Relaxed structures from a DFT study of SiHCl3 adsorbed on fluorinated rutile SnO2(110), with 4.7 terminal F and 4.7 bridging F per nm²

They can include metastable forms and reference structures, such as a clean host or a free molecule. Learned potentials proposed many of the starting structures, and made any amorphous part.

A slab (Cl3F24HO84SiSn48), relaxed in r2SCAN+rVV10 with the first 78 atoms held:
161
Lattice="11.7086 0 0 4.0184 10.9974 0 0 0 35" pbc="T T F"
F 2.622 1.834 5.001
F 5.241 3.667 5.001
F 7.865 5.499 5.001
F 10.487 7.33 5.001
F 13.108 9.16 5.001
F 4.019 10.996 5
F 7.162 0.92 5.77
F 9.783 2.751 5.77
F 12.404 4.586 5.769
F 3.317 6.419 5.77
F 5.939 8.251 5.77
F 8.559 10.085 5.769
Sn 11.705 0.003 6.897
Sn 2.618 1.837 6.897
Sn 5.239 3.67 6.898
Sn 7.86 5.502 6.898
Sn 10.481 7.336 6.897
Sn 13.102 9.168 6.897
O 9.626 0.186 7.003
O 4.697 1.655 7.011
O 12.247 2.019 7.004
O 7.318 3.487 7.01
O 3.159 3.853 7.006
O 9.939 5.321 7.011
O 5.781 5.686 7.006
O 12.559 7.154 7.012
O 8.402 7.519 7.005
O 3.473 8.987 7.01
O 11.023 9.352 7.005
O 6.094 10.82 7.011
Sn 5.851 0.004 7.1
Sn 8.472 1.837 7.101
Sn 11.093 3.67 7.098
Sn 13.714 5.503 7.1
Sn 4.627 7.336 7.1
Sn 7.248 9.169 7.099
O 7.161 0.921 8.353
O 9.782 2.755 8.352
O 12.402 4.587 8.352
O 3.316 6.42 8.352
O 5.937 8.254 8.352
O 8.558 10.087 8.352
O 11.704 0.006 8.982
O 2.617 1.838 8.983
O 5.239 3.671 8.984
O 7.86 5.503 8.984
O 10.481 7.336 8.983
O 13.102 9.17 8.983
Sn 1.308 0.92 10.277
Sn 3.929 2.753 10.277
Sn 6.55 4.586 10.278
Sn 9.171 6.419 10.278
Sn 11.792 8.252 10.277
Sn 14.413 10.085 10.277
O 9.217 0.771 10.363
Sn 7.162 0.921 10.416
O 5.106 1.071 10.364
O 11.839 2.604 10.364
Sn 9.783 2.753 10.415
O 7.727 2.903 10.363
O 2.751 4.437 10.364
Sn 12.404 4.586 10.414
O 10.348 4.736 10.364
O 5.373 6.27 10.362
Sn 3.317 6.42 10.415
O 12.969 6.569 10.362
O 7.994 8.103 10.363
Sn 5.938 8.252 10.415
O 3.882 8.402 10.363
O 10.614 9.936 10.362
Sn 8.559 10.085 10.415
O 6.503 10.235 10.362
O 11.706 0.004 11.594
O 2.618 1.837 11.595
O 5.239 3.671 11.595
O 7.86 5.504 11.595
O 10.482 7.336 11.595
O 13.102 9.169 11.594
O 7.162 0.921 12.454
O 9.782 2.754 12.453
O 12.403 4.588 12.453
O 3.317 6.421 12.453
O 5.938 8.252 12.454
O 8.558 10.085 12.454
Sn 11.706 0.006 13.633
Sn 2.618 1.838 13.636
Sn 5.238 3.671 13.634
Sn 7.859 5.503 13.632
Sn 10.481 7.337 13.631
Sn 13.102 9.17 13.631
O 9.65 0.154 13.684
O 4.674 1.689 13.685
O 12.271 1.988 13.684
O 7.294 3.521 13.685
O 3.183 3.82 13.685
O 9.915 5.354 13.684
O 5.803 5.652 13.685
O 12.537 7.187 13.684
O 8.425 7.486 13.685
O 3.45 9.021 13.686
O 11.046 9.319 13.683
O 6.072 10.853 13.684
Sn 5.85 0.005 13.769
Sn 8.472 1.838 13.771
Sn 11.093 3.671 13.769
Sn 13.715 5.504 13.769
Sn 4.627 7.337 13.772
Sn 7.247 9.169 13.772
O 7.158 0.924 15.064
O 9.784 2.753 15.064
O 12.406 4.584 15.062
O 3.319 6.416 15.065
O 5.936 8.255 15.066
O 8.556 10.091 15.065
O 0.003 0.008 15.697
O 2.621 1.839 15.701
O 5.236 3.67 15.699
O 7.854 5.503 15.694
O 10.48 7.338 15.692
O 13.102 9.172 15.692
Sn 6.549 4.587 16.95
Sn 9.168 6.42 16.942
Sn 11.791 8.254 16.944
Sn 14.414 10.087 16.942
O 9.245 0.742 17.028
Sn 1.309 0.923 16.959
Sn 3.93 2.757 16.959
O 7.701 2.934 17.047
O 10.316 4.767 17.02
O 5.392 6.238 17.049
O 12.947 6.607 17.026
O 8.012 8.067 17.03
O 3.859 8.436 17.039
O 10.638 9.903 17.03
Sn 7.165 0.918 17.147
O 5.086 1.102 17.066
O 11.865 2.576 17.055
O 2.768 4.407 17.061
Sn 12.398 4.594 17.144
Sn 8.56 10.083 17.149
O 6.482 10.27 17.052
Sn 9.783 2.755 17.151
Sn 3.314 6.422 17.152
Sn 5.937 8.254 17.154
F 11.697 0.001 18.278
F 2.626 1.841 18.278
F 5.244 3.677 18.283
F 7.861 5.504 18.277
F 10.48 7.336 18.272
F 13.102 9.171 18.273
F 7.222 0.876 19.045
F 9.779 2.757 19.049
F 12.316 4.666 19.038
F 8.577 10.016 19.045
F 3.295 6.44 19.051
F 5.932 8.255 19.052
Cl 2.813 3.841 20.945
Cl 1.754 0.68 21.044
Cl 5.001 1.397 21.02
Si 3.184 1.989 21.684
H 3.157 2.02 23.15

A slab (Cl3F24HO84SiSn48), relaxed in r2SCAN+rVV10 with the first 78 atoms held:
161
Lattice="11.7086 0 0 4.0184 10.9974 0 0 0 35" pbc="T T F"
F 2.622 1.834 5.001
F 5.241 3.667 5.001
F 7.865 5.499 5.001
F 10.487 7.33 5.001
F 13.108 9.16 5.001
F 4.019 10.996 5
F 7.162 0.92 5.77
F 9.783 2.751 5.77
F 12.404 4.586 5.769
F 3.317 6.419 5.77
F 5.939 8.251 5.77
F 8.559 10.085 5.769
Sn 11.705 0.003 6.897
Sn 2.618 1.837 6.897
Sn 5.239 3.67 6.898
Sn 7.86 5.502 6.898
Sn 10.481 7.336 6.897
Sn 13.102 9.168 6.897
O 9.626 0.186 7.003
O 4.697 1.655 7.011
O 12.247 2.019 7.004
O 7.318 3.487 7.01
O 3.159 3.853 7.006
O 9.939 5.321 7.011
O 5.781 5.686 7.006
O 12.559 7.154 7.012
O 8.402 7.519 7.005
O 3.473 8.987 7.01
O 11.023 9.352 7.005
O 6.094 10.82 7.011
Sn 5.851 0.004 7.1
Sn 8.472 1.837 7.101
Sn 11.093 3.67 7.098
Sn 13.714 5.503 7.1
Sn 4.627 7.336 7.1
Sn 7.248 9.169 7.099
O 7.161 0.921 8.353
O 9.782 2.755 8.352
O 12.402 4.587 8.352
O 3.316 6.42 8.352
O 5.937 8.254 8.352
O 8.558 10.087 8.352
O 11.704 0.006 8.982
O 2.617 1.838 8.983
O 5.239 3.671 8.984
O 7.86 5.503 8.984
O 10.481 7.336 8.983
O 13.102 9.17 8.983
Sn 1.308 0.92 10.277
Sn 3.929 2.753 10.277
Sn 6.55 4.586 10.278
Sn 9.171 6.419 10.278
Sn 11.792 8.252 10.277
Sn 14.413 10.085 10.277
O 9.217 0.771 10.363
Sn 7.162 0.921 10.416
O 5.106 1.071 10.364
O 11.839 2.604 10.364
Sn 9.783 2.753 10.415
O 7.727 2.903 10.363
O 2.751 4.437 10.364
Sn 12.404 4.586 10.414
O 10.348 4.736 10.364
O 5.373 6.27 10.362
Sn 3.317 6.42 10.415
O 12.969 6.569 10.362
O 7.994 8.103 10.363
Sn 5.938 8.252 10.415
O 3.882 8.402 10.363
O 10.614 9.936 10.362
Sn 8.559 10.085 10.415
O 6.503 10.235 10.362
O 11.706 0.004 11.594
O 2.618 1.837 11.595
O 5.239 3.671 11.595
O 7.86 5.504 11.595
O 10.482 7.336 11.595
O 13.102 9.169 11.594
O 7.163 0.919 12.454
O 9.784 2.752 12.454
O 12.404 4.586 12.453
O 3.317 6.419 12.453
O 5.939 8.252 12.454
O 8.559 10.083 12.454
Sn 11.706 0.004 13.631
Sn 2.619 1.837 13.633
Sn 5.24 3.67 13.636
Sn 7.86 5.502 13.633
Sn 10.482 7.336 13.631
Sn 13.103 9.169 13.632
O 9.649 0.154 13.685
O 4.675 1.687 13.681
O 12.271 1.986 13.688
O 7.295 3.52 13.681
O 3.184 3.82 13.686
O 9.916 5.354 13.684
O 5.804 5.652 13.687
O 12.538 7.187 13.682
O 8.426 7.485 13.689
O 3.45 9.019 13.682
O 11.047 9.319 13.686
O 6.071 10.852 13.684
Sn 5.851 0.004 13.77
Sn 8.473 1.837 13.77
Sn 11.094 3.67 13.772
Sn 13.715 5.503 13.771
Sn 4.627 7.336 13.771
Sn 7.249 9.169 13.772
O 7.159 0.925 15.065
O 9.779 2.756 15.066
O 12.402 4.59 15.065
O 3.316 6.421 15.066
O 5.935 8.255 15.065
O 8.558 10.09 15.066
O 11.705 0 15.693
O 2.626 1.833 15.695
O 5.245 3.662 15.699
O 7.861 5.494 15.696
O 10.486 7.334 15.693
O 13.104 9.166 15.695
Sn 1.307 0.919 16.94
Sn 9.173 6.42 16.941
Sn 11.794 8.251 16.947
Sn 14.414 10.083 16.947
O 9.239 0.736 17.037
O 11.862 2.571 17.029
Sn 3.929 2.752 16.958
O 2.773 4.403 17.039
Sn 6.551 4.586 16.958
O 10.325 4.767 17.048
O 5.397 6.238 17.039
O 12.947 6.601 17.045
O 8.017 8.069 17.029
O 3.86 8.434 17.045
O 10.641 9.903 17.037
O 6.482 10.268 17.048
Sn 7.163 0.919 17.148
O 5.085 1.101 17.061
O 7.705 2.933 17.061
Sn 9.786 2.751 17.152
Sn 12.405 4.585 17.151
Sn 3.319 6.417 17.152
Sn 5.939 8.251 17.151
Sn 8.56 10.082 17.152
F 11.704 0.006 18.274
F 2.599 1.838 18.274
F 5.225 3.69 18.271
F 7.866 5.521 18.274
F 10.481 7.338 18.275
F 13.102 9.17 18.279
F 9.815 2.72 19.049
F 12.404 4.579 19.049
F 3.318 6.418 19.05
F 5.945 8.25 19.049
F 8.58 10.044 19.049
F 7.182 0.892 19.053
Cl 4.455 1.887 20.781
Cl 7.184 3.796 20.781
H 7.083 1.037 21.642
Si 6.245 2.234 21.693
Cl 5.891 2.739 23.626

A slab (Cl3F24HO84SiSn48), relaxed in r2SCAN+rVV10 with the first 78 atoms held:
161
Lattice="11.7086 0 0 4.0184 10.9974 0 0 0 35" pbc="T T F"
F 2.622 1.834 5.001
F 5.241 3.667 5.001
F 7.865 5.499 5.001
F 10.487 7.33 5.001
F 13.108 9.16 5.001
F 4.019 10.996 5
F 7.162 0.92 5.77
F 9.783 2.751 5.77
F 12.404 4.586 5.769
F 3.317 6.419 5.77
F 5.939 8.251 5.77
F 8.559 10.085 5.769
Sn 11.705 0.003 6.897
Sn 2.618 1.837 6.897
Sn 5.239 3.67 6.898
Sn 7.86 5.502 6.898
Sn 10.481 7.336 6.897
Sn 13.102 9.168 6.897
O 9.626 0.186 7.003
O 4.697 1.655 7.011
O 12.247 2.019 7.004
O 7.318 3.487 7.01
O 3.159 3.853 7.006
O 9.939 5.321 7.011
O 5.781 5.686 7.006
O 12.559 7.154 7.012
O 8.402 7.519 7.005
O 3.473 8.987 7.01
O 11.023 9.352 7.005
O 6.094 10.82 7.011
Sn 5.851 0.004 7.1
Sn 8.472 1.837 7.101
Sn 11.093 3.67 7.098
Sn 13.714 5.503 7.1
Sn 4.627 7.336 7.1
Sn 7.248 9.169 7.099
O 7.161 0.921 8.353
O 9.782 2.755 8.352
O 12.402 4.587 8.352
O 3.316 6.42 8.352
O 5.937 8.254 8.352
O 8.558 10.087 8.352
O 11.704 0.006 8.982
O 2.617 1.838 8.983
O 5.239 3.671 8.984
O 7.86 5.503 8.984
O 10.481 7.336 8.983
O 13.102 9.17 8.983
Sn 1.308 0.92 10.277
Sn 3.929 2.753 10.277
Sn 6.55 4.586 10.278
Sn 9.171 6.419 10.278
Sn 11.792 8.252 10.277
Sn 14.413 10.085 10.277
O 9.217 0.771 10.363
Sn 7.162 0.921 10.416
O 5.106 1.071 10.364
O 11.839 2.604 10.364
Sn 9.783 2.753 10.415
O 7.727 2.903 10.363
O 2.751 4.437 10.364
Sn 12.404 4.586 10.414
O 10.348 4.736 10.364
O 5.373 6.27 10.362
Sn 3.317 6.42 10.415
O 12.969 6.569 10.362
O 7.994 8.103 10.363
Sn 5.938 8.252 10.415
O 3.882 8.402 10.363
O 10.614 9.936 10.362
Sn 8.559 10.085 10.415
O 6.503 10.235 10.362
O 11.706 0.004 11.594
O 2.618 1.837 11.595
O 5.239 3.671 11.595
O 7.86 5.504 11.595
O 10.482 7.336 11.595
O 13.102 9.169 11.594
O 7.161 0.922 12.454
O 9.782 2.755 12.454
O 12.403 4.588 12.453
O 3.316 6.421 12.453
O 5.937 8.254 12.453
O 8.558 10.087 12.454
Sn 11.705 0.005 13.632
Sn 2.618 1.838 13.631
Sn 5.239 3.671 13.633
Sn 7.86 5.504 13.631
Sn 10.482 7.337 13.632
Sn 13.102 9.17 13.635
O 9.649 0.154 13.682
O 4.674 1.688 13.686
O 12.271 1.987 13.682
O 7.295 3.521 13.686
O 3.183 3.821 13.682
O 9.916 5.354 13.688
O 5.804 5.653 13.683
O 12.538 7.187 13.687
O 8.425 7.485 13.683
O 3.45 9.02 13.686
O 11.047 9.319 13.682
O 6.071 10.853 13.688
Sn 5.851 0.005 13.772
Sn 8.472 1.837 13.772
Sn 11.093 3.67 13.771
Sn 13.714 5.503 13.77
Sn 4.627 7.337 13.771
Sn 7.249 9.169 13.772
O 7.164 0.918 15.068
O 9.785 2.749 15.066
O 12.406 4.584 15.065
O 3.318 6.418 15.065
O 5.939 8.25 15.065
O 8.563 10.082 15.066
O 11.7 0.01 15.693
O 2.617 1.845 15.693
O 5.237 3.674 15.696
O 7.854 5.506 15.693
O 10.478 7.343 15.694
O 13.098 9.176 15.699
Sn 1.31 0.923 16.94
Sn 3.928 2.756 16.949
Sn 6.548 4.588 16.949
Sn 9.168 6.418 16.941
O 5.079 1.103 17.035
O 11.862 2.573 17.046
O 7.705 2.94 17.035
O 10.323 4.768 17.033
O 12.944 6.602 17.037
O 8.015 8.071 17.046
Sn 11.788 8.253 16.953
O 3.86 8.438 17.037
Sn 14.415 10.09 16.953
O 6.482 10.269 17.032
O 9.238 0.74 17.057
O 2.775 4.408 17.051
O 5.392 6.239 17.051
O 10.638 9.906 17.057
Sn 7.159 0.925 17.154
Sn 9.783 2.755 17.152
Sn 12.402 4.588 17.151
Sn 3.313 6.424 17.15
Sn 5.937 8.255 17.151
Sn 8.558 10.086 17.152
F 0.017 0.004 18.269
F 2.619 1.837 18.275
F 5.24 3.669 18.279
F 7.86 5.503 18.276
F 10.476 7.317 18.27
F 13.119 9.146 18.273
F 12.398 4.6 19.049
F 5.927 8.262 19.05
F 7.127 0.97 19.05
F 9.784 2.768 19.051
F 3.299 6.445 19.051
F 8.544 10.09 19.051
Cl 11.146 9.083 20.811
Cl 13.856 10.989 20.805
H 13.855 8.111 20.931
Si 13.07 9.229 21.465
Cl 13.093 9.203 23.489

A slab (Cl3F24HO84SiSn48), relaxed in r2SCAN+rVV10 with the first 78 atoms held:
161
Lattice="11.7086 0 0 4.0184 10.9974 0 0 0 35" pbc="T T F"
F 2.622 1.834 5.001
F 5.241 3.667 5.001
F 7.865 5.499 5.001
F 10.487 7.33 5.001
F 13.108 9.16 5.001
F 4.019 10.996 5
F 7.162 0.92 5.77
F 9.783 2.751 5.77
F 12.404 4.586 5.769
F 3.317 6.419 5.77
F 5.939 8.251 5.77
F 8.559 10.085 5.769
Sn 11.705 0.003 6.897
Sn 2.618 1.837 6.897
Sn 5.239 3.67 6.898
Sn 7.86 5.502 6.898
Sn 10.481 7.336 6.897
Sn 13.102 9.168 6.897
O 9.626 0.186 7.003
O 4.697 1.655 7.011
O 12.247 2.019 7.004
O 7.318 3.487 7.01
O 3.159 3.853 7.006
O 9.939 5.321 7.011
O 5.781 5.686 7.006
O 12.559 7.154 7.012
O 8.402 7.519 7.005
O 3.473 8.987 7.01
O 11.023 9.352 7.005
O 6.094 10.82 7.011
Sn 5.851 0.004 7.1
Sn 8.472 1.837 7.101
Sn 11.093 3.67 7.098
Sn 13.714 5.503 7.1
Sn 4.627 7.336 7.1
Sn 7.248 9.169 7.099
O 7.161 0.921 8.353
O 9.782 2.755 8.352
O 12.402 4.587 8.352
O 3.316 6.42 8.352
O 5.937 8.254 8.352
O 8.558 10.087 8.352
O 11.704 0.006 8.982
O 2.617 1.838 8.983
O 5.239 3.671 8.984
O 7.86 5.503 8.984
O 10.481 7.336 8.983
O 13.102 9.17 8.983
Sn 1.308 0.92 10.277
Sn 3.929 2.753 10.277
Sn 6.55 4.586 10.278
Sn 9.171 6.419 10.278
Sn 11.792 8.252 10.277
Sn 14.413 10.085 10.277
O 9.217 0.771 10.363
Sn 7.162 0.921 10.416
O 5.106 1.071 10.364
O 11.839 2.604 10.364
Sn 9.783 2.753 10.415
O 7.727 2.903 10.363
O 2.751 4.437 10.364
Sn 12.404 4.586 10.414
O 10.348 4.736 10.364
O 5.373 6.27 10.362
Sn 3.317 6.42 10.415
O 12.969 6.569 10.362
O 7.994 8.103 10.363
Sn 5.938 8.252 10.415
O 3.882 8.402 10.363
O 10.614 9.936 10.362
Sn 8.559 10.085 10.415
O 6.503 10.235 10.362
O 11.706 0.004 11.594
O 2.618 1.837 11.595
O 5.239 3.671 11.595
O 7.86 5.504 11.595
O 10.482 7.336 11.595
O 13.102 9.169 11.594
O 7.162 0.922 12.454
O 9.782 2.754 12.454
O 12.403 4.587 12.453
O 3.316 6.42 12.453
O 5.938 8.253 12.453
O 8.558 10.086 12.454
Sn 11.706 0.005 13.631
Sn 2.618 1.838 13.632
Sn 5.239 3.67 13.632
Sn 7.86 5.503 13.632
Sn 10.482 7.336 13.633
Sn 13.102 9.169 13.633
O 9.65 0.154 13.684
O 4.674 1.688 13.685
O 12.271 1.987 13.683
O 7.295 3.521 13.685
O 3.183 3.82 13.684
O 9.916 5.354 13.685
O 5.804 5.653 13.684
O 12.537 7.186 13.684
O 8.426 7.485 13.685
O 3.45 9.02 13.683
O 11.046 9.318 13.683
O 6.072 10.852 13.685
Sn 5.851 0.005 13.771
Sn 8.473 1.838 13.772
Sn 11.093 3.67 13.771
Sn 13.714 5.503 13.77
Sn 4.627 7.337 13.77
Sn 7.249 9.169 13.772
O 7.163 0.92 15.066
O 9.784 2.753 15.066
O 12.404 4.587 15.066
O 3.316 6.42 15.064
O 5.937 8.253 15.065
O 8.561 10.082 15.066
O 11.707 0.006 15.693
O 2.618 1.839 15.694
O 5.239 3.671 15.695
O 7.859 5.504 15.694
O 10.482 7.337 15.696
O 13.101 9.168 15.695
Sn 1.31 0.922 16.946
Sn 3.929 2.754 16.947
Sn 6.549 4.588 16.947
Sn 9.169 6.419 16.946
Sn 14.414 10.091 16.945
O 9.238 0.741 17.047
O 5.08 1.102 17.035
O 11.861 2.571 17.045
O 7.704 2.939 17.037
O 2.774 4.404 17.041
O 10.325 4.769 17.044
O 5.396 6.239 17.042
O 12.947 6.6 17.046
O 8.014 8.07 17.046
Sn 11.791 8.25 16.953
O 3.857 8.435 17.047
O 6.481 10.267 17.04
Sn 3.316 6.419 17.148
O 10.64 9.904 17.052
Sn 7.159 0.924 17.152
Sn 9.782 2.755 17.153
Sn 12.404 4.586 17.153
Sn 5.936 8.255 17.151
Sn 8.56 10.085 17.153
F 0.009 0 18.273
F 2.619 1.838 18.277
F 5.24 3.669 18.277
F 7.859 5.503 18.277
F 10.473 7.332 18.277
F 13.115 9.161 18.262
F 7.129 0.955 19.048
F 3.331 6.401 19.048
F 9.775 2.755 19.052
F 12.404 4.586 19.051
F 5.92 8.258 19.051
F 8.55 10.088 19.05
H 3.513 8.469 20.591
Cl 13.633 10.844 20.84
Cl 12.458 7.728 20.951
Si 14.061 8.922 21.365
Cl 14.45 8.844 23.351

A slab (Cl3F24HO84SiSn48), relaxed in r2SCAN+rVV10 with the first 78 atoms held:
161
Lattice="11.7086 0 0 4.0184 10.9974 0 0 0 35" pbc="T T F"
F 2.622 1.834 5.001
F 5.241 3.667 5.001
F 7.865 5.499 5.001
F 10.487 7.33 5.001
F 13.108 9.16 5.001
F 4.019 10.996 5
F 7.162 0.92 5.77
F 9.783 2.751 5.77
F 12.404 4.586 5.769
F 3.317 6.419 5.77
F 5.939 8.251 5.77
F 8.559 10.085 5.769
Sn 11.705 0.003 6.897
Sn 2.618 1.837 6.897
Sn 5.239 3.67 6.898
Sn 7.86 5.502 6.898
Sn 10.481 7.336 6.897
Sn 13.102 9.168 6.897
O 9.626 0.186 7.003
O 4.697 1.655 7.011
O 12.247 2.019 7.004
O 7.318 3.487 7.01
O 3.159 3.853 7.006
O 9.939 5.321 7.011
O 5.781 5.686 7.006
O 12.559 7.154 7.012
O 8.402 7.519 7.005
O 3.473 8.987 7.01
O 11.023 9.352 7.005
O 6.094 10.82 7.011
Sn 5.851 0.004 7.1
Sn 8.472 1.837 7.101
Sn 11.093 3.67 7.098
Sn 13.714 5.503 7.1
Sn 4.627 7.336 7.1
Sn 7.248 9.169 7.099
O 7.161 0.921 8.353
O 9.782 2.755 8.352
O 12.402 4.587 8.352
O 3.316 6.42 8.352
O 5.937 8.254 8.352
O 8.558 10.087 8.352
O 11.704 0.006 8.982
O 2.617 1.838 8.983
O 5.239 3.671 8.984
O 7.86 5.503 8.984
O 10.481 7.336 8.983
O 13.102 9.17 8.983
Sn 1.308 0.92 10.277
Sn 3.929 2.753 10.277
Sn 6.55 4.586 10.278
Sn 9.171 6.419 10.278
Sn 11.792 8.252 10.277
Sn 14.413 10.085 10.277
O 9.217 0.771 10.363
Sn 7.162 0.921 10.416
O 5.106 1.071 10.364
O 11.839 2.604 10.364
Sn 9.783 2.753 10.415
O 7.727 2.903 10.363
O 2.751 4.437 10.364
Sn 12.404 4.586 10.414
O 10.348 4.736 10.364
O 5.373 6.27 10.362
Sn 3.317 6.42 10.415
O 12.969 6.569 10.362
O 7.994 8.103 10.363
Sn 5.938 8.252 10.415
O 3.882 8.402 10.363
O 10.614 9.936 10.362
Sn 8.559 10.085 10.415
O 6.503 10.235 10.362
O 11.706 0.004 11.594
O 2.618 1.837 11.595
O 5.239 3.671 11.595
O 7.86 5.504 11.595
O 10.482 7.336 11.595
O 13.102 9.169 11.594
O 7.141 0.909 12.444
O 9.8 2.768 12.443
O 12.421 4.602 12.467
O 3.316 6.422 12.474
O 5.937 8.255 12.474
O 8.539 10.075 12.468
Sn 11.705 0.006 13.632
Sn 2.618 1.839 13.637
Sn 5.238 3.672 13.635
Sn 7.859 5.504 13.633
Sn 10.481 7.337 13.638
Sn 13.101 9.17 13.634
O 9.645 0.16 13.698
O 4.675 1.685 13.725
Sn 8.471 1.838 13.68
O 12.269 1.992 13.72
O 7.298 3.516 13.704
Sn 11.114 3.686 13.747
O 3.185 3.82 13.74
O 9.918 5.352 13.726
O 5.806 5.649 13.74
O 12.537 7.19 13.744
O 8.425 7.484 13.741
O 3.446 9.025 13.747
O 11.043 9.322 13.718
O 6.068 10.855 13.746
Sn 9.848 10.988 13.749
Sn 2.012 5.509 13.801
Sn 4.627 7.337 13.786
Sn 7.242 9.166 13.803
O 7.182 0.929 15.033
O 9.767 2.738 15.029
O 12.389 4.574 15.12
O 3.32 6.419 15.112
O 5.938 8.248 15.112
O 8.576 10.097 15.123
O 11.661 0.06 15.735
O 2.617 1.845 15.739
O 5.274 3.63 15.74
O 7.883 5.454 15.737
O 10.478 7.345 15.738
O 13.063 9.23 15.74
Sn 1.31 0.917 16.981
Sn 7.157 0.918 17.028
Sn 3.924 2.766 16.989
Sn 9.786 2.762 17.022
Sn 6.536 4.603 16.989
Sn 9.16 6.427 16.978
Sn 11.794 8.25 16.993
Sn 14.423 10.073 16.981
O 2.768 4.411 17.129
O 5.389 6.244 17.114
O 12.943 6.601 17.11
O 8.015 8.078 17.125
O 3.861 8.434 17.09
O 6.482 10.269 17.106
O 5.126 1.121 17.197
O 11.817 2.561 17.201
Sn 12.407 4.595 17.206
O 10.295 4.735 17.182
Sn 3.315 6.426 17.192
Sn 5.934 8.255 17.192
O 10.661 9.94 17.208
Sn 8.549 10.085 17.21
O 9.227 0.767 17.28
O 7.719 2.912 17.255
F 2.615 1.838 18.336
F 7.856 5.499 18.346
F 10.481 7.309 18.326
F 13.122 9.166 18.348
F 4.02 10.994 18.343
F 5.245 3.675 18.352
F 12.333 4.566 19.123
F 3.286 6.449 19.104
F 5.925 8.275 19.102
F 8.586 10.148 19.127
F 7.515 1.108 19.547
F 9.513 2.65 19.491
Si 8.686 1.683 20.468
Cl 10.912 9.094 20.911
Cl 9.899 0.233 21.062
H 11.961 8.425 21.219
Cl 7.877 2.78 21.909
